dimerized Si0.5Ge0.5(100) (2×1) with one H adsorbed on every dimer atom, recoil ejection of H from the surface, kick 25° from the outward normal at a random open azimuth to the H atom, which has 1 H-Ge bond to the surface and is outermost, 1.22 nm² cell at 0 K, one trajectory after a recoil of 3.461 eV by r2SCAN molecular dynamics → force pulling the H back (at 2.61 fs) 2.54 eV/Å, force pulling the H back (at 5.59 fs) 1.95 eV/Å, force pulling the H back (at 11.47 fs) 0.46 eV/Å
(2×1) Ge(100) dimer surface with SH–dimer–H units, SH consistently on the same side of the row, recoil ejection of H from the surface, kick along the outward normal to the H atom, which has 1 H-S bond to the surface and is outermost, 1.28 nm² cell at 0 K, one trajectory after a recoil of 4.562 eV by r2SCAN molecular dynamics → force pulling the H back (at 1.86 fs) 2.20 eV/Å, force pulling the H back (at 3.95 fs) 3.24 eV/Å, force pulling the H back (at 6.58 fs) 2.19 eV/Å, force pulling the H back (at 11.15 fs) 0.76 eV/Å, force pulling the H back (at 18.01 fs) 0.05 eV/Å